* amorphous SiO2 slab bearing 4.1 OH per square nanometer of surface, band of the symmetric C-H stretch of CH3 bonded to C (one mode per cell) at the reacting site before the step O-H* + O-Ru(EtCp)* → (O)2Ru* + EtCpH (earlier: Ru(EtCp)(dmpd) binds at O-H and loses dmpd as Hdmpd; dmpd = 2,4-dimethylpentadienyl), 1.5 nm² cell: rev-vdW-DF2 (remark: one small patch, and a learned potential made the glass) mean bond length ⟨r⟩ of the stretching bonds 1.103 Å